DFT results

DFT-PBEsol run on HfSn3Te4S4, sheet (remark: doubtful) finished: vacuum work function = 5.28 eV
DFT-PBEsol run on GaSc2Al3N6 (Amm2), Si atom occupying a N lattice site (site 4 of 6), 1 in 12 finished: calculated maximum bandgap in the neighbourhood of the Fermi energy = 0.610 eV, calculated ε(lowest unoccupied) − ε(highest occupied) = 0.000 eV